Relaxed structures from a DFT study of Fe on Al's site at the As core of the 30° Shockley partial in AlAs (F-43m)

They can include metastable forms and reference structures, such as a clean host or a free molecule. Learned potentials proposed many of the starting structures, and made any amorphous part.

The defect in the dipole's cell (Al287As288Fe, charge -3, net moment 4 μB), relaxed in r2SCAN:
576
Lattice="21.4726 -19.6914 0.9582 20.3661 19.6914 -0.876 0 0 16.0645" pbc="T T T"
As 12.512 9.404 -0.381
Al 14.846 10.218 -0.257
Al 28.778 10.249 -0.31
As 17.219 6.134 -0.212
As 24.193 6.134 -0.177
Al 19.54 6.948 -0.177
Al 26.504 6.953 -0.231
As 19.517 9.406 -0.187
As 26.474 9.405 -0.232
Al 21.838 10.225 -0.18
As 14.875 12.685 -0.229
Al 17.208 13.503 -0.152
Al 24.16 13.507 -0.169
Al 24.261 3.678 -0.123
As 21.841 12.68 -0.142
As 17.266 15.962 -0.061
As 24.182 15.954 -0.09
Al 19.6 16.8 -0.034
Al 13.007 -2.915 0.249
Al 26.907 -2.865 0.22
As 29.343 -6.956 0.381
As 31.692 -3.6 0.368
Al 10.757 -6.302 0.458
Al 31.672 -6.087 0.471
As 10.78 -3.904 0.462
As 8.409 -7.009 0.601
Al 6.125 -2.876 0.713
Al 34.048 -2.822 0.827
As 6.194 -0.452 0.953
Al 3.966 0.404 0.984
As 41.229 -0.428 1.077
Al 38.95 0.409 1.136
As 34.211 -0.377 1.228
As 4.254 2.864 1.23
Al 6.644 3.611 1.357
As 6.663 6.108 1.389
Al 34.547 3.748 1.483
As 34.589 6.196 1.524
As 32.237 3.02 1.636
Al 9.003 6.911 1.552
Al 11.346 10.256 1.604
As 9.574 -0.602 1.719
As 11.438 2.793 1.666
As 13.709 6.127 1.701
Al 29.958 7.011 1.658
As 29.945 9.45 1.677
Al 13.748 3.656 1.773
Al 27.725 3.684 1.828
As 20.714 6.134 1.838
As 27.666 6.143 1.771
Al 16.034 6.944 1.783
Al 23.03 6.953 1.831
As 16.025 9.409 1.763
As 23.002 9.408 1.823
Al 18.352 10.225 1.819
Al 25.318 10.233 1.784
As 25.316 12.682 1.82
As 30.081 -0.43 1.917
As 18.467 2.861 1.881
As 25.423 2.858 1.892
Al 20.778 3.677 1.896
As 18.367 12.685 1.857
Al 20.692 13.509 1.876
Al 23.061 16.808 1.941
As 16.343 -0.421 2.048
As 23.26 -0.422 2.041
Al 11.781 0.343 1.978
Al 18.626 0.405 2.028
Al 25.563 0.402 2.004
As 20.736 15.966 1.962
As 18.75 -16.818 2.213
Al 21.072 -15.991 2.181
Al 21.142 -6.151 2.25
As 21.085 -3.693 2.179
Al 16.444 -2.877 2.187
Al 23.399 -2.878 2.181
As 21.144 -13.527 2.252
Al 16.532 -12.691 2.312
Al 23.474 -12.713 2.266
As 16.536 -10.237 2.337
As 23.494 -10.248 2.285
Al 18.849 -9.423 2.288
Al 25.825 -9.439 2.332
As 18.828 -6.966 2.269
As 25.814 -6.974 2.296
Al 14.192 -6.168 2.33
As 14.159 -3.717 2.267
As 28.099 -3.692 2.268
Al 30.422 -2.833 2.305
Al 32.213 0.668 2.303
Al 28.143 -6.152 2.365
Al 9.59 -2.972 2.398
As 30.498 -10.289 2.464
Al 11.91 -9.473 2.453
As 11.908 -7.045 2.466
As 32.84 -6.951 2.51
Al 7.261 -6.165 2.625
Al 35.184 -6.164 2.727
As 7.266 -3.729 2.689
As 35.239 -3.701 2.817
Al 37.595 -2.89 2.916
Fe 7.574 0.341 2.901
As 2.79 -0.422 2.97
Al 0.525 0.415 3.029
As 37.808 -0.435 3.129
Al 35.512 0.368 3.225
As 7.855 2.784 3.341
As 35.663 2.85 3.45
Al 10.181 3.582 3.618
As 10.198 6.081 3.583
Al 33.435 7.012 3.551
As 12.521 9.421 3.635
Al 31.146 3.83 3.677
As 31.106 6.262 3.666
Al 12.514 6.94 3.686
Al 28.785 10.26 3.7
As 14.96 2.857 3.817
As 28.891 2.862 3.825
As 17.22 6.136 3.806
As 24.195 6.137 3.838
Al 19.542 6.95 3.841
Al 26.506 6.965 3.783
As 19.522 9.409 3.828
As 26.478 9.418 3.782
Al 14.852 10.233 3.76
Al 21.843 10.231 3.835
As 14.874 12.701 3.79
Al 24.172 13.521 3.841
As 21.949 2.857 3.916
Al 17.275 3.675 3.87
Al 24.255 3.679 3.892
As 21.852 12.687 3.872
Al 17.209 13.511 3.869
As 24.213 15.972 3.916
As 26.695 -0.422 4.044
Al 15.139 0.4 4.023
Al 22.082 0.401 4.033
Al 28.996 0.384 3.962
As 17.264 15.971 3.967
Al 19.601 16.805 3.988
As 12.865 -0.434 4.072
As 19.782 -0.417 4.055
As 22.219 -16.813 4.178
Al 17.6 -15.998 4.237
Al 24.568 -16 4.193
As 17.602 -3.691 4.209
As 24.58 -3.699 4.21
Al 19.905 -2.873 4.175
Al 26.9 -2.87 4.244
As 17.673 -13.533 4.304
As 24.633 -13.53 4.271
Al 19.99 -12.711 4.268
Al 26.98 -12.734 4.34
As 27.001 -10.256 4.35
As 20.007 -10.248 4.292
Al 22.329 -9.432 4.29
As 15.35 -6.966 4.342
As 22.313 -6.971 4.265
Al 24.636 -6.157 4.29
Al 17.657 -6.146 4.276
Al 12.969 -2.886 4.256
Al 15.374 -9.417 4.354
Al 29.336 -9.437 4.449
As 29.347 -6.954 4.396
As 10.703 -3.758 4.434
As 31.706 -3.592 4.38
As 13.066 -10.237 4.459
Al 10.731 -6.187 4.456
Al 31.677 -6.085 4.485
As 8.413 -6.992 4.608
Al 6.157 -2.829 4.737
Al 34.084 -2.855 4.831
As 6.227 -0.389 4.87
Al 32.28 0.668 4.891
Al 3.984 0.413 4.974
As 41.216 -0.423 5.116
Al 38.923 0.406 5.177
As 4.263 2.876 5.231
As 34.413 -0.447 5.266
Al 6.654 3.644 5.293
As 6.667 6.128 5.398
Al 34.569 3.754 5.48
As 34.599 6.2 5.532
Al 9.011 6.919 5.558
Al 11.349 10.26 5.621
As 11.438 2.809 5.682
As 32.28 2.999 5.656
As 13.71 6.132 5.719
Al 29.955 7.034 5.69
As 29.941 9.475 5.701
As 9.452 -0.55 5.772
Al 13.744 3.661 5.796
Al 27.717 3.694 5.816
As 27.665 6.154 5.784
Al 16.035 6.947 5.8
Al 23.03 6.953 5.846
As 16.028 9.412 5.778
As 23.003 9.41 5.839
Al 18.356 10.227 5.834
Al 25.319 10.236 5.801
As 25.314 12.686 5.835
As 18.461 2.861 5.9
As 25.416 2.862 5.904
Al 20.775 3.675 5.915
As 20.714 6.134 5.856
As 18.376 12.687 5.871
Al 20.703 13.514 5.89
Al 23.088 16.814 5.948
As 30.276 -0.365 5.961
Al 18.591 0.404 6.043
Al 25.531 0.404 6.029
As 20.758 15.971 5.975
As 16.291 -0.412 6.069
As 23.238 -0.425 6.058
Al 11.625 0.354 6.055
As 18.744 -16.82 6.231
Al 21.07 -15.993 6.195
As 21.08 -3.695 6.194
Al 16.415 -2.867 6.204
Al 23.393 -2.879 6.198
As 21.146 -13.529 6.268
Al 16.538 -12.686 6.325
Al 23.476 -12.712 6.278
As 16.538 -10.233 6.35
As 23.499 -10.246 6.3
Al 18.851 -9.421 6.303
Al 25.83 -9.433 6.344
As 18.827 -6.965 6.283
As 25.825 -6.965 6.311
Al 21.14 -6.151 6.265
Al 14.173 -6.14 6.348
As 14.119 -3.69 6.285
As 28.126 -3.671 6.281
Al 30.453 -2.797 6.317
Al 28.155 -6.138 6.379
Al 9.548 -2.845 6.441
As 30.501 -10.284 6.48
Al 11.891 -9.407 6.471
As 11.867 -6.959 6.483
As 32.84 -6.948 6.528
Al 7.258 -6.165 6.633
As 7.268 -3.733 6.7
Al 35.182 -6.161 6.754
As 35.228 -3.699 6.859
Al 37.582 -2.882 6.943
Al 7.52 0.366 6.869
As 2.845 -0.415 6.988
Al 0.566 0.415 7.046
As 37.76 -0.423 7.181
Al 35.464 0.431 7.307
As 7.807 2.818 7.331
As 35.664 2.89 7.475
Al 10.178 3.576 7.619
As 10.181 6.074 7.601
Al 33.431 7.008 7.553
Al 31.123 3.765 7.666
As 31.115 6.214 7.668
Al 12.507 6.929 7.704
As 12.517 9.413 7.653
Al 28.782 10.279 7.721
As 14.952 2.856 7.838
As 28.856 2.885 7.829
As 17.218 6.135 7.823
Al 26.506 6.965 7.801
As 19.523 9.41 7.846
As 26.479 9.421 7.8
Al 14.851 10.224 7.776
As 14.88 12.69 7.804
Al 29.028 0.435 7.911
As 21.952 2.858 7.934
Al 17.269 3.673 7.891
Al 24.26 3.682 7.91
As 24.195 6.139 7.855
Al 19.54 6.95 7.858
Al 21.845 10.234 7.852
As 21.856 12.692 7.89
Al 17.215 13.507 7.881
Al 24.178 13.524 7.86
As 24.22 15.98 7.939
As 26.729 -0.413 8.028
Al 22.073 0.401 8.05
As 17.277 15.966 7.973
Al 19.615 16.802 7.998
As 12.794 -0.421 8.124
As 19.774 -0.419 8.06
Al 15.089 0.399 8.062
As 22.228 -16.812 8.19
Al 24.574 -15.996 8.194
As 17.593 -3.692 8.215
As 24.588 -3.694 8.222
Al 19.898 -2.874 8.187
Al 17.61 -15.991 8.258
As 17.676 -13.527 8.32
As 24.635 -13.528 8.286
Al 19.994 -12.709 8.284
Al 26.977 -12.723 8.348
As 20.011 -10.247 8.306
Al 22.333 -9.431 8.305
As 15.344 -6.966 8.346
As 22.317 -6.969 8.278
Al 24.64 -6.155 8.303
Al 17.652 -6.147 8.286
Al 12.938 -2.867 8.292
Al 26.909 -2.864 8.252
As 27 -10.25 8.364
Al 15.37 -9.418 8.363
As 29.345 -6.954 8.413
As 31.693 -3.6 8.401
As 13.058 -10.234 8.453
Al 29.336 -9.436 8.464
Al 10.699 -6.108 8.5
Al 31.674 -6.087 8.504
As 10.64 -3.656 8.504
As 8.404 -6.973 8.63
Al 6.181 -2.872 8.75
Al 34.048 -2.822 8.86
As 6.352 -0.417 8.906
Al 4.061 0.409 8.989
As 41.249 -0.427 9.119
Al 38.964 0.409 9.174
As 4.256 2.875 9.246
As 34.207 -0.378 9.261
Al 6.62 3.668 9.315
As 6.661 6.143 9.409
Al 34.547 3.748 9.509
As 34.59 6.196 9.542
Al 9.009 6.921 9.579
Al 11.348 10.258 9.638
As 11.405 2.791 9.697
As 32.238 3.021 9.666
As 13.7 6.118 9.738
Al 29.96 7.021 9.687
As 29.944 9.463 9.705
Al 13.727 3.642 9.813
As 27.668 6.148 9.801
Al 16.027 6.939 9.818
As 16.023 9.406 9.796
Al 25.319 10.237 9.818
As 30.08 -0.431 9.948
As 18.461 2.859 9.916
As 25.424 2.86 9.922
Al 20.774 3.675 9.929
Al 27.726 3.689 9.858
As 20.713 6.134 9.872
Al 23.029 6.954 9.863
As 23.003 9.411 9.856
Al 18.352 10.225 9.851
As 18.373 12.687 9.889
As 25.316 12.688 9.857
Al 20.701 13.514 9.907
Al 18.598 0.402 10.05
Al 25.564 0.403 10.031
As 20.755 15.972 9.995
Al 23.086 16.812 9.971
As 16.304 -0.42 10.07
As 23.262 -0.423 10.061
Al 11.591 0.345 10.148
As 18.758 -16.818 10.246
Al 21.08 -15.993 10.21
As 21.084 -3.695 10.202
Al 16.416 -2.874 10.215
Al 23.398 -2.878 10.209
As 21.148 -13.529 10.284
Al 16.533 -12.691 10.339
Al 23.477 -12.713 10.295
As 23.496 -10.249 10.317
Al 18.851 -9.423 10.315
As 18.828 -6.967 10.291
As 25.816 -6.974 10.328
Al 21.142 -6.152 10.277
As 14.122 -3.702 10.292
As 28.1 -3.692 10.3
Al 30.422 -2.833 10.337
Al 32.21 0.669 10.334
As 16.537 -10.237 10.358
Al 25.826 -9.438 10.362
Al 14.176 -6.15 10.359
Al 28.144 -6.153 10.397
As 30.499 -10.282 10.497
Al 11.893 -9.418 10.469
As 11.87 -6.971 10.476
As 32.842 -6.949 10.544
Al 9.566 -2.848 10.618
Al 7.262 -6.167 10.664
As 7.274 -3.73 10.741
Al 35.186 -6.163 10.76
As 35.24 -3.701 10.849
Al 37.597 -2.89 10.946
As 2.871 -0.414 10.989
Al 7.49 0.396 10.965
Al 0.577 0.411 11.056
As 37.805 -0.435 11.157
As 9.652 -0.529 11.253
Al 35.51 0.369 11.254
As 7.771 2.85 11.342
As 35.664 2.852 11.477
Al 10.155 3.564 11.639
As 10.175 6.066 11.621
Al 33.434 7.008 11.563
Al 31.145 3.829 11.706
As 31.105 6.261 11.692
Al 12.501 6.922 11.722
As 12.513 9.407 11.67
Al 28.786 10.25 11.734
As 17.215 6.131 11.839
Al 26.506 6.962 11.814
As 26.476 9.414 11.814
Al 14.846 10.225 11.793
As 14.872 12.694 11.821
As 14.954 2.841 11.852
As 21.952 2.856 11.946
As 28.89 2.861 11.854
Al 17.268 3.67 11.905
Al 24.257 3.678 11.922
As 24.196 6.135 11.868
Al 19.538 6.947 11.873
As 19.519 9.406 11.861
Al 21.841 10.229 11.868
As 21.85 12.687 11.907
Al 17.207 13.508 11.899
Al 24.171 13.516 11.88
Al 28.994 0.383 11.992
As 17.263 15.969 11.996
As 24.207 15.971 11.963
Al 19.601 16.804 12.015
As 19.795 -0.42 12.061
As 26.693 -0.422 12.072
Al 15.167 0.385 12.093
Al 22.09 0.399 12.053
As 22.228 -16.815 12.21
Al 24.571 -16 12.222
As 17.605 -3.697 12.221
As 24.579 -3.7 12.24
Al 19.908 -2.876 12.197
As 12.898 -0.447 12.153
Al 17.603 -15.999 12.267
As 17.673 -13.533 12.333
As 24.635 -13.532 12.303
Al 19.991 -12.712 12.299
As 20.007 -10.249 12.321
Al 22.329 -9.433 12.321
As 22.312 -6.972 12.295
Al 17.66 -6.151 12.297
Al 24.635 -6.159 12.322
Al 12.978 -2.895 12.322
Al 26.899 -2.871 12.275
Al 26.975 -12.727 12.372
As 27 -10.252 12.384
Al 15.376 -9.424 12.374
As 15.354 -6.975 12.353
As 29.347 -6.953 12.429
As 31.705 -3.593 12.413
As 13.067 -10.243 12.452
Al 29.336 -9.436 12.484
Al 10.737 -6.211 12.535
Al 31.676 -6.085 12.518
As 8.414 -7.004 12.646
As 10.713 -3.786 12.564
Al 6.162 -2.876 12.778
Al 34.083 -2.854 12.862
Al 32.276 0.669 12.922
As 6.281 -0.416 12.95
Al 4.008 0.409 13.038
As 41.222 -0.422 13.125
Al 38.926 0.408 13.198
As 34.409 -0.445 13.295
As 4.245 2.872 13.275
Al 6.61 3.663 13.356
As 6.657 6.137 13.435
Al 34.568 3.753 13.506
As 34.596 6.199 13.553
Al 9.005 6.915 13.599
As 11.387 2.755 13.71
As 32.279 2.999 13.686
Al 29.953 7.019 13.721
As 29.943 9.456 13.732
Al 11.345 10.256 13.654
Al 13.721 3.618 13.826
Al 27.716 3.688 13.847
As 13.691 6.098 13.753
As 27.662 6.146 13.815
Al 16.02 6.93 13.832
As 16.018 9.397 13.81
Al 25.314 10.222 13.834
As 18.472 2.859 13.928
As 25.416 2.858 13.935
Al 20.781 3.676 13.945
As 20.715 6.133 13.886
Al 23.03 6.949 13.877
As 22.998 9.403 13.872
Al 18.347 10.218 13.866
As 18.367 12.679 13.902
As 25.305 12.67 13.874
Al 20.692 13.507 13.923
As 30.273 -0.365 13.992
As 20.739 15.964 14.007
Al 23.064 16.807 13.989
As 16.383 -0.43 14.084
As 23.238 -0.426 14.085
Al 11.6 0.303 14.124
Al 18.654 0.405 14.066
Al 25.531 0.401 14.06
Al 21.073 -15.994 14.229
As 21.081 -3.696 14.22
Al 16.451 -2.885 14.232
Al 23.394 -2.88 14.227
As 18.747 -16.819 14.262
As 21.145 -13.529 14.3
Al 23.475 -12.714 14.313
As 23.497 -10.248 14.333
Al 18.85 -9.423 14.332
As 18.826 -6.967 14.309
As 25.823 -6.967 14.345
Al 21.14 -6.152 14.295
As 14.167 -3.731 14.307
As 28.123 -3.671 14.313
Al 30.451 -2.797 14.349
Al 16.537 -12.689 14.353
As 16.537 -10.236 14.376
Al 25.828 -9.435 14.382
Al 14.199 -6.178 14.376
Al 28.153 -6.138 14.412
As 30.497 -10.288 14.515
Al 11.911 -9.481 14.488
As 11.915 -7.056 14.494
As 32.838 -6.951 14.56
Al 9.569 -3.029 14.627
Al 7.254 -6.206 14.674
Al 35.18 -6.164 14.785
As 7.247 -3.776 14.754
As 35.226 -3.7 14.889
Al 37.579 -2.882 14.971
As 2.813 -0.422 15.01
Al 0.543 0.415 15.064
Al 7.345 0.373 15.051
As 9.553 -0.638 15.226
As 37.757 -0.422 15.202
Al 35.462 0.434 15.334
As 7.775 2.817 15.372
As 35.66 2.894 15.506
As 10.173 6.054 15.637
Al 33.437 6.983 15.588
Al 10.167 3.551 15.667
Al 31.121 3.759 15.699
As 31.115 6.206 15.702
Al 12.499 6.919 15.736
Al 29.025 0.432 15.945
As 14.966 2.847 15.863
As 28.854 2.882 15.862
Al 17.278 3.674 15.916
As 21.955 2.856 15.965
As 12.976 -0.463 16.078
As 19.797 -0.42 16.101
As 26.725 -0.414 16.062
Al 15.218 0.394 16.065
Al 22.09 0.4 16.086
As 22.222 -16.813 16.227
Al 19.914 -2.876 16.221
Al 17.607 -15.989 16.289
Al 24.57 -15.999 16.254
As 24.632 -13.531 16.322
Al 19.991 -12.707 16.316
As 20.007 -10.245 16.339
Al 22.329 -9.43 16.338
As 22.313 -6.968 16.311
Al 17.663 -6.154 16.321
Al 24.637 -6.154 16.337
As 17.614 -3.7 16.251
As 24.584 -3.694 16.255
As 17.672 -13.525 16.352
Al 26.976 -12.734 16.402
As 26.999 -10.258 16.402
Al 15.375 -9.433 16.397
As 15.359 -6.983 16.383
As 13.07 -10.267 16.489
Al 29.333 -9.438 16.5
